Calculated properties

At the OFR2 level, CsOsF<sub>6</sub> (R-3m, #166) (+1% uniaxial strain along [1-100]) shows a largest on-site spin moment of 2.154 Bohr magnetons.
According to LDA, Pu<sub>2</sub>O<sub>2</sub>Te (P-3m1, #164) has a largest on-site spin moment of 4.587 Bohr magnetons.
According to r2SCAN+rVV10, CrCoF<sub>6</sub> (R-3, #148) has a largest on-site spin moment of 3.055 Bohr magnetons.
According to HSE06, AgFe<sub>2</sub>SbTe<sub>4</sub> (Aem2, #39) (+2.4% biaxial strain in the (001) plane) has a largest on-site spin moment of 3.364 Bohr magnetons.
At the PBEsol level, Cs2NaVClF5 (I4mm) (spins ferromagnetic) shows a largest on-site spin moment of 1.778 Bohr magnetons.
At the r2SCAN+rVV10 level, Ba<sub>2</sub>CrNbO<sub>6</sub> (Fm-3m, #225) (-1.6% uniaxial strain along [111]) (remark: not the ground state) shows a largest on-site spin moment of 2.748 Bohr magnetons.
At the r2SCAN+SOC level, KRhF<sub>6</sub> (R-3, #148) shows a largest on-site spin moment of 1.241 Bohr magnetons and a maximum absolute m<sub>orb</sub> over all atomic sites of 0.018 Bohr magnetons.
At the HSE06+D3(BJ) level, C<sub>4</sub>H<sub>16</sub>Cl<sub>4</sub>FeN<sub>2</sub> (P2<sub>1</sub>/c, #14) (at 1 GPa) shows a largest on-site spin moment of 3.592 Bohr magnetons.
According to TASK, Mo2Br7Cl (Cm) has a largest on-site spin moment of 0.977 Bohr magnetons.
At the OFR2 level, MgVO<sub>3</sub> (Cmcm, #63) (-3% biaxial strain in the (010) plane, other dimensions held) shows a largest on-site spin moment of 0.982 Bohr magnetons and a median optical transition energy of 7.088 eV.
According to HSEsol, Ag2FeSnS4 (Fmm2) (+2% biaxial strain in the (001) plane) has a largest on-site spin moment of 3.433 Bohr magnetons.
According to HISS, MoAgCl<sub>6</sub> (R-3, #148) (+1% uniaxial strain along [1-100]) has a largest on-site spin moment of 0.806 Bohr magnetons.